crystal  symmetry  method  remark  result
Li3Au  Fm-3m  PBE  doubtful: it includes the strain energy of another functional's geometry  energy of formation -0.4 eV per atom
TaNbV2O10  P1, #1  PBEsol  -  density 4.921 g/cm³; mean distance to the nearest neighbour 1.773 Å; lattice constant a 5.422 Å; lattice constant b 5.423 Å; lattice constant c 6.434 Å; mean distance from Nb to its 6 nearest neighbours 1.987 Å